DFT results

With DFT (r2SCAN), we obtain for Sc4AsSe3 [R-3m] a bulk modulus of 87 GPa.